compound; space group; system; functional; remark; result
defect chalcopyrite ZnGa2S4; -; small electron polaron; r²SCAN; no self-trapped carrier was found; energy gain upon self-trapping 0.00 eV
Mg2Te2O7; Cm; hole trapped by its own lattice distortion; r²SCAN; -; "energy gain upon self-trapping 0.82 eV; trap level above the valence band edge 2.34 eV; energy cost of the lattice distortion 1.52 eV"